Simulation summary

| Crystal | Case | Functional | Remark | Position of the 0/-1 charge transition level relative to the valence-band maximum of 4H-SiC [eV] | 0/-1 transition level below the CBM of 4H-SiC [eV] | Thermodynamic transition level ε(0/-1) relative to the valence band maximum of amorphous SiO2 [eV] | (0/-1) charge transition level below the CBM of amorphous SiO2 [eV] |
|---|---|---|---|---|---|---|---|
| interstitial oxygen near the 4H-SiC(1-100)/SiO2 interface | 0.0 Å deep in the 4H-SiC at interface 2, +1 charge state bonded to 1 C + 1 Si, -2 charge state bonded to 2 Si | HSE06 | one site in one model; a metastable level; its rebonding leaves an atom further out short of a bond; its depth differs with its charge; this method missed its lab check | 3.11 | 0.02 | 5.61 | 1.86 |